crystal  symmetry  case  method  calculated direct band gap [eV]  experiment
zinc metatitanate  Cmc21, No. 36  +1.5% uniaxial strain parallel to [010]  HSE06  4.022  unstrained ZnTiO3 (R-3): band gap 3.1 eV